Simulation summary

When Ho2SiO4S (Pbcm) is calculated with DFT-r2SCAN, the electron effective mass along b is 0.31 m0, the electron effective mass along [100] is 0.93 m0 and the electron mass parallel to the c-axis is 1.3 m0.

We ran DFT-HSE06 on NaGdP2S6 (#2) and found that its calculated band gap is 3.49 eV.

When SrAgAl3 (#63) is calculated with DFT-r2SCAN, the bare intraband plasma frequency ħω_p is 4.77 eV, the lowest bare plasma energy over all polarisations is 4.36 eV, the lowest plasmon frequency is 12.33 eV, the localized surface plasmon resonance quality factor −ε1/ε2 at 633 nm is 0.25, the solar absorptance of an opaque sample is 38 % and the VLT (10 nm film) is 27 %.

We ran DFT-r2SCAN on Lu2Ta2O7 (#227) and found that its reflectance at 450 nm is 8 %, its reflectance at 550 nm is 6 %, its reflectance at 633 nm is 21 % and its reflectance at 650 nm is 20 %.

We ran DFT-r2SCAN on YbRuIrGe2 (#119) and found that its plasma energy is 3.55 eV, its Fermi velocity vF (rms) is 3.23 ×10⁵ m/s, its figure of merit ρ0λ is 16.2 ×10⁻¹⁶ Ω m², its lowest plasma frequency ωp is 3.17 eV, its ωp,max is 4.21 eV and its electrical resistivity times electron mean free path (ρ·λ) for transport along the best axis is 11.0 ×10⁻¹⁶ Ω m².

When In5Ga2 (#127) is calculated with DFT-r2SCAN, the minimum In–Ga interatomic distance is 3.07 Å.

When Y5PdTe4 (#87) is calculated with r²SCAN+rVV10, the shear modulus μ is 30.7 GPa, the Young's modulus (Y) is 78.7 GPa, the Poisson's ratio σ is 0.28, the density is 6.22 g/cm3, the modulus of hydrostatic compression is 60.0 GPa and the Ranganathan–Ostoja-Starzewski anisotropy index is 1.2.

We ran DFT-HSE06 on Au4InAl (#12) and found that its calculated band gap is 0.00 eV.

When Y3MgAgAu2Ga2 (Amm2) is calculated with DFT-r2SCAN, the interband contribution to ε2 at 3 eV is 12 and the interband contribution to ε2 at 5 eV is 5.5.

We ran r²SCAN+rVV10 on Na3PaPu2Se6 (C2/m) and found that its average Bader volume per Na atom is 9.6 Å^3, its average Bader volume per Pa atom is 21.6 Å^3, its average Bader volume per Pu atom is 22.2 Å^3 and its average Bader volume per Se atom is 37.0 Å^3.

When Eu2(HPO3)3 (#2) is calculated with DFT-r2SCAN, the formation enthalpy is -2.27 eV per atom.

We ran DFT-r2SCAN on La2AgSn (P4/mmm) and found that its lightness (L*) is 75, its colour parameter a* is 3, its b* value is 4 and its chroma C* is 5.

We ran DFT-r2SCAN on WCo5Al4 (#123) and found that its ρλ along the worst axis is 37.4 ×10⁻¹⁶ Ω m².

When Mg2HgCdSe4 (I-42m) is calculated with GW (G0W0 from r²SCAN), the calculated direct band gap is 2.38 eV, the quasiparticle renormalization factor Z at the VBM is 0.77, the quasiparticle renormalization factor Z at the CBM is 0.80, the calculated band gap including spin-orbit coupling is 2.28 eV and the calculated SOC-corrected minimum direct gap is 2.28 eV.

When SrIr2 (#227) is calculated with DFT-r2SCAN, the plasma energy is 3.62 eV, the Fermi velocity vF (rms) is 3.92 ×10⁵ m/s, the figure of merit ρ0λ is 17.0 ×10⁻¹⁶ Ω m² and the spin polarization of the current is 27 %.

We ran r²SCAN+rVV10 on Mg10AuBi4 (#87) and found that its ρλ along the worst axis is 30.3 ×10⁻¹⁶ Ω m².